{"compound": "SnAs4O12", "space_group": "Pbcn", "method": "PBE0", "bandgap calculated with the PBE0 hybrid functional [eV]": 5.07}
{"compound": "MgZn4O5", "space_group": "P3m1", "observed": "Zn0.8Mg0.2O (alloy, wurtzite, P63mc): optical gap 3.75 eV (film, 300 K, nominal composition, Mg fraction 0.1725 by EDX, Tauc plot of absorption)", "method": "PBE0", "bandgap calculated with the PBE0 hybrid functional [eV]": 3.41}